According to r2SCAN+rVV10, F(ads) on bare Mo(110), atomic adsorption (coverage of 0.89 nm⁻²) has a shortest bond from adsorbate F to surface Mo of 2.13 Å.